Computed values

B2GP-PLYP-D3(BJ)//ωB97X-D3(BJ) gives BF$_{2}$(NH$_{3}$)⁺ formation from gas-phase BF$_{3}$(NH$_{3}$) (e⁻ + BF$_{3}$(NH$_{3}$) → BF$_{2}$(NH$_{3}$)⁺ + F + 2e⁻) (remark: not checked against measurements; a structure keeps a stray imaginary mode) a thermochemical threshold E$_{th}$(0 K) of 12.65 eV. DFT-r2SCAN gives H_i defect in amorphous In-Ga oxide, cation ratio In:Ga = 2:1 (charge -1, as a hydroxyl whose O is bonded to Ga at 1.97 Å, In at 2.32 Å, In at 2.41 Å, with the next O 1.7 Å from H) (remark: a learned potential made the glass; this method's wavenumbers just missed their lab check) a harmonic ν(O-H) of 2932 cm^-1, a length of the O–H bond of 1.006 Å and a Q$_{B}$(H) of 0.60 e. CCSD(T)//ωB97X-D3(BJ) predicts that the exchange reaction AlCl3(g) + AlH(CH3)2(g) → AlHCl2(g) + Al(CH3)2Cl(g) (remark: not checked against measurements) has a H(products) − H(reactants) at 298 K of -26.3 kJ/mol. transition-state theory on rev-vdW-DF2//r2SCAN+rVV10 gives the reaction MoO2Cl2 → MoOCl2* + O* at a full inhibitor layer of hexanethiol (bound by HexSH → C6H13* + S* + ½ H2; 2.6 per nm²) on clean (110) facet of Mo (1.54 nm² cell, gas at 10 Pa) (remark: not checked against measurements; from a constrained structure, not a true saddle; other bonds change too; the inhibitors move aside, over an unknown barrier; with estimated vibrations) a log10 of the reverse rate constant in s⁻¹ at 400 °C of 12.2 and a log10 of the forward rate per site in s⁻¹ at 400 °C, ignoring the reverse reaction of 4.2. PBE0-D3(BJ) gives the gas-phase reaction MoO2(OMe)2 → MoO2(OMe) + OMe (remark: not checked against measurements) a bond dissociation energy at 298 K (as an enthalpy) of 389.4 kJ/mol and a reaction entropy at a temperature of 298 K and a pressure of 1 bar of 180 J/(mol K). scalar-relativistic r2SCAN predicts that the isolated neutral Sc–Cs diatomic system (lowest electronic state found) has a ΔE from the lowest to the next-lowest electronic configuration found at R = 1.5 Å of 0.03 eV, a ΔE from the lowest to the next-lowest electronic configuration found at R = 1.6 Å of 0.10 eV, a ΔE from the lowest to the next-lowest electronic configuration found at R = 1.8 Å of 0.18 eV, a ΔE from the lowest to the next-lowest electronic configuration found at R = 2 Å of 0.35 eV, a ΔE from the lowest to the next-lowest electronic configuration found at R = 2.2 Å of 0.47 eV and a ΔE from the lowest to the next-lowest electronic configuration found at R = 2.4 Å of 0.50 eV. DFT-r2SCAN predicts that the Σ31 (7-32)[11-2] symmetric tilt grain boundary in bcc Ta has a shortest tantalum-tantalum distance of 2.57 Å. r2SCAN+rVV10 gives single Ir atom on S-deficient freestanding monolayer 1T-HfS$_{2}$, one S atom removed from the top surface (where it lands from above, in a periodic sheet of 47 atoms) a highest occupied molecular orbital (HOMO) energy with respect to the vacuum on the atom's side of the sheet of -6.60 eV and a lowest unoccupied level relative to vacuum on the atom side of -6.17 eV. HSE06-D3(BJ)//r2SCAN+rVV10 gives the etch step (*N)3Si(NH2) + H2O(g) → (*N)2Si(NH2)(OH) + *NH (H2O breaking the Si-N back bond) on amorphous Si3N4 with 4.3 NH2 and 4.3 NH per nm² (at the Si that starts bonded to N at 1.72, N at 1.75, N at 1.77 and N at 1.77 Å, whose 1.77 Å bond breaks, 1.16 nm² cell) (remark: one patch of a glass that a learned potential made; one site of one small amorphous model; the surface is metastable, as it has a lower form) a calculated electronic band gap of the thin slab prior to the step, with surface states included of 4.34 eV, a vacuum-referenced highest occupied eigenvalue of the slab prior to the step of -5.17 eV and a slab LUMO energy vs. vacuum before the reaction step of -0.83 eV. DFT-HSE06 gives C on O's site in Dy2O3 [Ia-3] a nearest-neighbor C-O distance (charge state +1) of 1.44 Å, a displacement of C from the lattice site in charge state +1 of 1.51 Å, a nearest-neighbor C-Dy distance (charge state 0) of 2.31 Å, a displacement of C from the lattice site in charge state 0 of 0.16 Å, a nearest-neighbor C-Dy distance (charge state -1) of 2.28 Å and a displacement of C from the lattice site in charge state -1 of 0.11 Å. HSE06 on r2SCAN geometries gives an O atom (bonded to 2 In and 1 Ga; 3.27 Å from the defect) at an O vacancy holding one H (charge -1; as H on metal; the missing O was bonded to 1 In, 1 Ga and 2 Zn; nearest metals Ga at 1.9 Å, Zn at 2.0 Å, In at 2.2 Å, Zn at 2.7 Å and Ga at 3.5 Å) in low-density amorphous InGaZnO$_{4}$ (5.53 g/cm³) (remark: such values missed their lab check; a learned potential made the glass; it may ionize in a larger cell; metals trap two of the electrons, and in HSE06 such forms are almost never as stable as charge +1) an electric quadrupole coupling constant C_Q of the O-17 nucleus of 4.97 MHz. DFT-PBEsol gives HfO$_{2}$:N in the monoclinic P21/c phase, N on 3.12% of the anion sublattice, compensating V_O on 1.56% of sites (stress-free, Hf32O61N2 cell) (remark: not checked against measurements) a ΔE relative to the polar Pca2_1 phase of -67.3 meV per formula unit. HSE06 on r2SCAN+rVV10 geometries predicts that a 5-layer stack of WS2 in AbA BaB AcA CaC AcA stacking (sites lettered from the bottom, anions in capitals) (remark: not checked against measurements) has a calculated band gap of 1.69 eV. HSE06 on r2SCAN+rVV10 geometries predicts that Li/Nb co-substituted wurtzite GaN with cation-site fractions of 12.5% Li and 12.5% Nb (stress-free, one quasi-random Ga36Li6Nb6N48 cell, uniform polarization reversal through the layered hexagonal structure) (remark: not checked against measurements) has a ferroelectric switching barrier of 210.9 meV per formula unit. LAK on r2SCAN geometries gives an O atom (bonded to 3 Ga at 1.83 to 2.03 Å) in amorphous Ga-Zn mixed oxide with a molar Ga-to-Zn ratio of 2:1 (defect-free, quenched sample 2) (remark: such values missed their lab check; a learned potential made the glass) an electric quadrupole coupling constant C_Q of the O-17 nucleus of 5.80 MHz. RPBE//rev-vdW-DF2 predicts that the (10-10) surface of Ni2Al3 [P-3m1] (outer planes as cut: Al/AlNi/AlNi/Al at depths of 0.0/1.2/2.3/3.5 Å, axes: 4.0 × 4.0 × 4.9 Å) (remark: not checked against measurements) has an E$_{vac}$ − E$_{F}$ of 3.85 eV. DFT-PBEsol predicts that Sr/Hf co-substituted wurtzite AlN with cation-site fractions of 8.33% Sr and 8.33% Hf (stress-free, one quasi-random Al40Sr4Hf4N48 cell) (remark: the same calculation in r2SCAN+rVV10 missed its lab check) has an electromechanical coupling factor kt² of 7.9 %. B2GP-PLYP-D3(BJ)//ωB97X-D3(BJ) gives the gas-phase dissociative ionization e⁻ + ScMe3 → ScMe2 + CH3⁺ + 2 e⁻ (remark: not checked against measurements) a thermochemical threshold E$_{th}$(0 K) of 12.64 eV. DFT-HSE06 gives Zn_Sn in free-standing monolayer 1T-SnS$_{2}$ (remark: the same atoms are lower as another defect; an unsure charge correction; such values missed their lab check) a (2+/0) CTL above the VBM of 0.58 eV, a (2+/0) CTL below the CBM of 1.94 eV and a CTL (+2/0) w.r.t. vacuum of -6.86 eV. DFT-PBEsol predicts that symmetric [1$\bar{2}$10] tilt GB on the (10$\bar{1}$9) plane in hcp Ru (remark: the same calculation in r2SCAN missed its lab check) has a grain boundary energy per unit area of 1.923 J/m2. LAK gives KCu$_{4}$S$_{3}$ [P4/mmm, #123] (r2SCAN structure) a mean Fermi velocity v$_{F}$ of 2.77 ×10⁵ m/s. DFT-PBEsol predicts that N at the coincidence-site interface formed by Ru(0001) and low (α) quartz SiO$_{2}$(0001) with O termination (one solute atom per 0.82 nm², matched at 13:4 surface cells, rotated by 13.9°, SiO2 strained by -0.9% and -0.9%) (remark: the same calculation in r2SCAN missed its lab check; an idealized interface, with no sites tried inside the SiO2; the fracture surfaces are metastable; the bare oxygen-rich face may have a lower form) has a Rice-Wang strengthening energy per solute atom (positive = strengthening, negative = embrittling), solute remaining on the Ru surface of -1.12 eV. scalar-relativistic r2SCAN predicts that an isolated pair of neutral S and W atoms (lowest electronic state found, positive if the W end is positive) has a μ at 0.25 Å separation of -0.70 D, a μ at 0.3 Å separation of -2.31 D, a μ at 0.35 Å separation of -1.82 D, a μ at 0.4 Å separation of -3.87 D, a μ at 0.45 Å separation of -3.01 D and a μ at 0.5 Å separation of -2.77 D. scalar-relativistic r2SCAN predicts that the isolated neutral Pd–Hf diatomic system (lowest electronic state found, the interaction energy over the bare nuclei's repulsion) (remark: not checked against measurements) has a screening function at r = 0.8 Å of 0.0107, a screening function at r = 0.9 Å of 0.00705 and a screening function at r = 1 Å of 0.00468. transition-state theory with Eckart tunneling on PBE0-D3(BJ)//ωB97X-D3(BJ) gives the gas-phase abstraction Ni(EtCp)2 + OH → Ni(cyclo[C(CHCH3)CHCHCHCH])(EtCp) + H2O (remark: not checked against measurements; overstated, as the saddle lies below the reactants) a log₁₀[k$_{∞}$(100 °C)/(cm³ molec⁻¹ s⁻¹)] of -10.6, a log₁₀[k$_{∞}$(200 °C)/(cm³ molec⁻¹ s⁻¹)] of -11.3, a log₁₀[k$_{∞}$(300 °C)/(cm³ molec⁻¹ s⁻¹)] of -11.8 and a log₁₀[k$_{∞}$(400 °C)/(cm³ molec⁻¹ s⁻¹)] of -12.1. HSE06-D3(BJ)//r2SCAN+rVV10 gives (2,4-dimethylpentadienyl)(ethylcyclopentadienyl)ruthenium adsorbed on a full inhibitor layer of (dimethylamino)trimethylsilane (bound by SiMe3(NMe2) + H* → SiC3H9* + C2H7N; 2.8 per nm²), less one molecule per cell, on amorphous SiO$_{2}$ film surface with an areal OH density of 4.1/nm² (1.45 nm² cell) (remark: not checked against measurements; one patch of a glass that a learned potential made; the slab has a lower form) an energy change on adsorption of the intact molecule (negative if bound) of -0.86 eV. ωB97M-V//PBE0-D3(BJ) gives the gas-phase reaction SnI4 + H2S → SnI3(SH) + HI (remark: not checked against measurements; the barrier from the reactants' complex may be much higher) a single-step enthalpy barrier at 298 K from separated reactants of 103.6 kJ/mol, a Δ‡G (one step, 298 K, 1 bar, from separated reactants) of 144 kJ/mol, a Δ‡G (one step, 500 K, 1 bar, from separated reactants) of 173 kJ/mol and a Δ‡G (one step, 700 K, 1 bar, from separated reactants) of 200 kJ/mol. r2SCAN-D4//PBE0-D3(BJ) gives the gas-phase reaction Ba(OH)2 → Ba(OH) + OH (remark: not checked against measurements) a bond dissociation energy at 298 K (as an enthalpy) of 434.6 kJ/mol. HSE06 on r2SCAN geometries predicts that an In atom (with a share of the trapped electrons; neighbours O at 2.11, 2.15, 2.16, 2.25 and 2.35 Å; nearest metal In at 2.72 Å; 3.14 Å from the defect) at interstitial H (charge -1; as a hydroxyl; nearest metals In at 2.6 Å, In at 2.6 Å, In at 2.6 Å, In at 2.8 Å and In at 3.1 Å) in amorphous In-Ga mixed oxide with a molar In-to-Ga ratio of 3:1 (remark: such values missed their lab check, which had only other elements; a learned potential made the glass; it may ionize in a larger cell; metals trap two of the electrons, and in HSE06 such forms are almost never as stable as charge +1; includes a lasting rearrangement of the glass) has a ¹¹⁵In quadrupole coupling C_Q (eQV_zz/h) of -192 MHz and a quadrupolar asymmetry parameter η$_{Q}$ of 0.30. DFT-r2SCAN gives H in an interstitial position adjacent to an As vacancy defect in CuAu-type InGaAs$_{2}$ (In and Ga in alternate (001) planes (the real alloy is mostly random), charge 0, atom: Ga with 1 H at 1.57 Å and 3 As at 2.46 Å, 1.6 Å from the defect) (remark: the vacancy's electrons may be shared out unevenly) a ground-state Bader charge of Ga of 0.73 e and a change in Ga Bader charge relative to the perfect crystal of 0.05 e. r2SCAN-D4//ωB97X-D3(BJ) predicts that the gas-phase dissociation CaMe2 → CaMe + CH3 (remark: not checked against measurements) has a bond cleavage energy at 0 K of 1.92 eV. DD-PBE0 on HSE06 geometries predicts that a substitutional Cl impurity at the O site in monoclinic ZrO$_{2}$ (charge 0, spin 1/2, on the O site with 3 Zr at a mean 2.09 Å, about C1 symmetry, nucleus: Zr with 7 O at 2.06 to 2.30 Å, 5.58 Å from the atom with the most spin) has a site spin magnetisation (Voronoi-cell integration) of 0.005 electrons.